DFT results

InSbSeTe2, two-dimensional crystal by PBEsol (remark: doubtful) => electron affinity 4.88 eV
cadmium diiodide, two-dimensional crystal by LDA => electron affinity 4.30 eV